With r²SCAN, we obtain for interstitial Ti in zinc-blende BP (F-43m) (remark: the spin is unsure; a lower state may be missing) a unpaired electrons (charge +2) of 2, a unpaired electrons (charge -1) of 1, a local moment on the Ti atom (charge +2, in its PAW sphere) of 0.89 μB and a local moment on the Ti atom (charge -1, in its PAW sphere) of 0.36 μB.

With r²SCAN, we obtain for an iridium-for-zirconium substitution in monoclinic zirconium(IV) oxide (remark: the spin is unsure) a unpaired electrons (charge +3) of 2, a unpaired electrons (charge +2) of 3, a unpaired electrons (charge 0) of 1, a unpaired electrons (charge -1) of 0.0, a unpaired electrons (charge -3) of 0.0 and a local moment on the Ir atom (charge +3, in its PAW sphere) of 0.91 μB.

Calculations on a strontium-for-carbon substitution in 3C-carborundum (No. 216) with r²SCAN yield a unpaired electrons (charge +4) of 0.0, a unpaired electrons (charge +3) of 1, a unpaired electrons (charge +2) of 0.0, a unpaired electrons (charge +1) of 1, a local moment on the Sr atom (charge +3, in its PAW sphere) of 0.04 μB and a local moment on the Sr atom (charge +1, in its PAW sphere) of 0.18 μB.

With r²SCAN, we obtain for a chromium interstitial in ordered Hf0.5Zr0.5O2 (No. 65) (remark: a lower state may be missing) a unpaired electrons (charge +5) of 1, a unpaired electrons (charge +4) of 2, a unpaired electrons (charge +3) of 3, a unpaired electrons (charge +2) of 2, a unpaired electrons (charge 0) of 0.0 and a local moment on the Cr atom (charge +5, in its PAW sphere) of 1.06 μB.

With r²SCAN, we obtain for a nitrogen interstitial in α-aluminum(III) oxide (No. 167) (remark: the spin is unsure; a lower state may be missing) a unpaired electrons (charge +3) of 0.0, a unpaired electrons (charge +1) of 2, a unpaired electrons (charge 0) of 1, a unpaired electrons (charge -1) of 0.0, a local moment on the N atom (charge +1, in its PAW sphere) of 0.74 μB and a local moment on the N atom (charge 0, in its PAW sphere) of 0.51 μB.

With r2SCAN+rVV10, we obtain for a phosphorus-for-nitrogen substitution in h-boron nitride a unpaired electrons (charge +1) of 1, a unpaired electrons (charge 0) of 0.0, a unpaired electrons (charge -1) of 1, a unpaired electrons (charge -2) of 0.0 and a local moment on the P atom (charge -1, in its PAW sphere) of -0.02 μB.

With r²SCAN, we obtain for interstitial Ar in HfO2 (Pca21) (remark: the spin is unsure; a lower state may be missing; the guest may have taken a host atom's site) a unpaired electrons (charge +3) of 1, a unpaired electrons (charge +2) of 0.0 and a local moment on the Ar atom (charge +3, in its PAW sphere) of 0.00 μB.

With r²SCAN, we obtain for a magnesium-for-silicon substitution in β-trisilicon tetranitride (remark: the spin is unsure) a unpaired electrons (charge 0) of 2, a unpaired electrons (charge -1) of 1, a unpaired electrons (charge -2) of 0.0 and a local moment on the Mg atom (charge -1, in its PAW sphere) of 0.00 μB.